Calculated properties

According to HSE06, the Co4Ni5 (100) surface (I4/mmm, No. 139) (7.4-Å-thick slab) has a DOS within ~0.2 eV of EF of 0.137 states/eV per atom, a spin polarization around the Fermi energy of 50.07 % and a maximum atom-resolved spin moment of 2.263 Bohr magnetons.
According to LDA (VWN), neutral V_Rh in BaRhAl6 (P4/mmm, No. 123) (supercell of 32 atoms) has a DOS within ~0.4 eV of EF of 0.376 states/eV per atom.